{"compound": "Fr4AtBr3", "space_group": "Cmmm, orthorhombic", "method": "r²SCAN shifted to the HSE06 gap+SOC", "photon energy at which the direct absorption coefficient reaches 1 μm⁻¹ [eV]": 3.68, "calculated blueshift of the absorption onset from the bandgap [eV]": 0.21, "photon energy at which the direct absorption coefficient reaches 10 μm⁻¹ [eV]": 4.84, "direct-transition absorption coefficient α(589 nm) [per μm]": 0.00, "maximum theoretical PV efficiency for a 0.5-micrometer-thick absorber (direct absorption only) [%]": 0.8}
{"compound": "C14H10N2O", "space_group": "P-1", "method": "r²SCAN+rVV10 shifted to the HSE06 gap", "photon energy at which the direct absorption coefficient reaches 1 μm⁻¹ [eV]": 3.69, "calculated blueshift of the absorption onset from the bandgap [eV]": 0.03, "photon energy at which the direct absorption coefficient reaches 10 μm⁻¹ [eV]": 3.71, "direct-transition absorption coefficient α(589 nm) [per μm]": 0.00, "maximum theoretical PV efficiency for a 0.5-micrometer-thick absorber (direct absorption only) [%]": 0.6}
{"compound": "C12H8Cl2N2O2Os", "space_group": "Pc, monoclinic", "method": "r²SCAN+rVV10 shifted to the HSE06 gap", "photon energy at which the direct absorption coefficient reaches 1 μm⁻¹ [eV]": 3.07, "calculated blueshift of the absorption onset from the bandgap [eV]": 0.05, "photon energy at which the direct absorption coefficient reaches 10 μm⁻¹ [eV]": 3.28, "direct-transition absorption coefficient α(589 nm) [per μm]": 0.00, "maximum theoretical PV efficiency for a 0.5-micrometer-thick absorber (direct absorption only) [%]": 2.8}
{"compound": "NaFeAs2O7", "space_group": "C2", "method": "r²SCAN+U shifted to the HSE06 gap", "photon energy at which the direct absorption coefficient reaches 1 μm⁻¹ [eV]": 4.23, "calculated blueshift of the absorption onset from the bandgap [eV]": 0.02, "photon energy at which the direct absorption coefficient reaches 10 μm⁻¹ [eV]": 4.29, "direct-transition absorption coefficient α(589 nm) [per μm]": 0.00, "maximum theoretical PV efficiency for a 0.5-micrometer-thick absorber (direct absorption only) [%]": 0.0}
{"compound": "LiAgMn2Br6 (lithium silver manganese bromide)", "space_group": "R3, rhombohedral", "method": "r²SCAN+U+rVV10 shifted to the HSE06 gap", "photon energy at which the direct absorption coefficient reaches 1 μm⁻¹ [eV]": 4.41, "calculated blueshift of the absorption onset from the bandgap [eV]": 0.33, "photon energy at which the direct absorption coefficient reaches 10 μm⁻¹ [eV]": 4.72, "direct-transition absorption coefficient α(589 nm) [per μm]": 0.00, "maximum theoretical PV efficiency for a 0.5-micrometer-thick absorber (direct absorption only) [%]": 0.0}
{"compound": "C3H9BF3P", "space_group": "P2_1/m, monoclinic", "method": "r²SCAN+rVV10 shifted to the HSE06 gap", "photon energy at which the direct absorption coefficient reaches 1 μm⁻¹ [eV]": 8.22, "calculated blueshift of the absorption onset from the bandgap [eV]": 0.46, "photon energy at which the direct absorption coefficient reaches 10 μm⁻¹ [eV]": 8.28, "direct-transition absorption coefficient α(589 nm) [per μm]": 0.00, "maximum theoretical PV efficiency for a 0.5-micrometer-thick absorber (direct absorption only) [%]": 0.0}
{"compound": "Ca3ZnGe5O14", "space_group": "P321", "method": "r²SCAN shifted to the HSE06 gap", "photon energy at which the direct absorption coefficient reaches 1 μm⁻¹ [eV]": 5.15, "calculated blueshift of the absorption onset from the bandgap [eV]": 0.62, "photon energy at which the direct absorption coefficient reaches 10 μm⁻¹ [eV]": 6.13, "direct-transition absorption coefficient α(589 nm) [per μm]": 0.00, "maximum theoretical PV efficiency for a 0.5-micrometer-thick absorber (direct absorption only) [%]": 0.0}
{"compound": "Cs3Na3PbBr8", "space_group": "R-3m", "method": "r²SCAN+rVV10 shifted to the HSE06 gap", "photon energy at which the direct absorption coefficient reaches 1 μm⁻¹ [eV]": 4.79, "calculated blueshift of the absorption onset from the bandgap [eV]": 0.37, "photon energy at which the direct absorption coefficient reaches 10 μm⁻¹ [eV]": 4.85, "direct-transition absorption coefficient α(589 nm) [per μm]": 0.00, "maximum theoretical PV efficiency for a 0.5-micrometer-thick absorber (direct absorption only) [%]": 0.0}